First-principles data

gaseous ScHEt2, name: diethylhydridoscandium by ωB97X-D3(BJ) → zero-point vibrational energy (ZPVE) 3.563 eV